Simulation summary

1. MnIn(BF4)2 (P-3m1): r2SCAN+U heat of formation -2.63 eV atom⁻¹
2. La3TcO6(BO3) (P63): DFT (r2SCAN) heat of formation -3.05 eV atom⁻¹
3. La2Mg (I4/mmm): DFT (r2SCAN) heat of formation -0.09 eV atom⁻¹
4. Ag3Sr3Zn (C2/m): DFT (r2SCAN) heat of formation -0.28 eV atom⁻¹
5. GeNiRhTi (I-4m2): DFT (r2SCAN) heat of formation -0.64 eV atom⁻¹
6. NaCu2Te2 (P-3m1): DFT (r2SCAN) heat of formation -0.41 eV atom⁻¹
7. CuIrMg3RhY3 (P-6): DFT (r2SCAN) heat of formation -0.53 eV atom⁻¹
8. C14H9ClN2O2S (P-1): r2SCAN+rVV10 heat of formation -0.03 eV atom⁻¹
9. TlBaPS4 (P21/m): r2SCAN+rVV10 heat of formation -1.13 eV atom⁻¹
10. CdF8K5 (I-4): DFT (r2SCAN) heat of formation -2.62 eV atom⁻¹
11. Ba2Se3 (C2/m): r2SCAN+rVV10 heat of formation -1.87 eV atom⁻¹
12. Ca3O6Rh (R-3): DFT (r2SCAN) heat of formation -2.23 eV atom⁻¹
13. TlCeSe2 (R-3m): r2SCAN+rVV10 heat of formation -1.58 eV atom⁻¹
14. CeFe4Al8 (I4/mmm): DFT (r2SCAN) heat of formation -0.36 eV atom⁻¹
15. C5H4BaN2O5 (P-1): r2SCAN+rVV10 heat of formation -0.99 eV atom⁻¹
16. FeB-type SiTh: DFT (r2SCAN) heat of formation -0.72 eV atom⁻¹; vs lab value: formation enthalpy = -128 kJ/mol, or -0.6633 eV/atom (orthorhombic, 298 K)
17. Bi2BrO4Tl (P4/mmm): DFT (r2SCAN) heat of formation -1.14 eV atom⁻¹
18. Ga8RhSc2 (P4/mmm): DFT (r2SCAN) heat of formation -0.56 eV atom⁻¹
19. Ge2Pt7Sn (I4/mmm): DFT (r2SCAN) heat of formation -0.41 eV atom⁻¹
20. IrMgNiZn (F-43m): DFT (r2SCAN) heat of formation -0.25 eV atom⁻¹
21. BaCu2F8Rh (C2/m): r2SCAN+U heat of formation -2.27 eV atom⁻¹
22. Au3LaY (Cmcm): DFT (r2SCAN) heat of formation -0.92 eV atom⁻¹
23. O6SrTaU (P-31c): r2SCAN+U heat of formation -3.42 eV atom⁻¹
24. CoS3Sb (Pnma): DFT (r2SCAN) heat of formation -0.37 eV atom⁻¹